Simulation summary

HISS gives nitrogen substituting for oxygen together with added fluorine near the amorphous SiO₂/amorphous InGaZnO₄ interface (within non-crystalline InGaZnO₄, 6.5 Å from interface no. 1) (remark: one site in one model; includes a wider rearrangement of the stack; an unsure charge correction; the same calculation in HSE06 missed its lab check) a (+4/+3) charge transition level above the VBM of amorphous InGaZnO₄ of 2.42 eV.
r2SCAN meta-GGA gives N on O's site near the interface of amorphous Al2O3 on amorphous InGaZnO4 (0.6 Å into the amorphous InGaZnO4 from interface 2, at a site bonded to 1 Al + 1 Ga + 1 In) (remark: one site in one model; the glass itself may hold the carrier; not converged with the cell's size; the same calculation in HSE06 missed its lab check) a (+1/0) charge transition level above the VBM of amorphous InGaZnO₄ of 1.03 eV.